Simulation summary

formula & symmetry & system & theory & remark & result \\
\hline
ScNa₂KI₆ & No. 146 & neutral V_I (site 1 of 2), 30-atom cell, μi = μi(pure element) & PBEsol & - & formation energy E$_{f}$ 2.74 eV \\
BaAgIn6 & P4/mmm & Pt substituting for Ag, 1 in 4 & BLYP & - & near-Fermi-level density of states (DOS, window half-width ≈ 0.4 eV) 0.351 states/eV per atom \\
CuScCaSrO$_{6}$ & F$\bar{4}$3m & - & LDA+U & - & V/N 11.2 Å³ per atom \\
Sn$_{6}$MgBa$_{2}$ & P$\bar{3}$m1 & (10$\bar{1}$0)-oriented surface, thickness t = 18.0 Å & PBEsol & doubtful & near-Fermi-level density of states (DOS, window half-width ≈ 0.2 eV) 0.370 states/eV per atom \\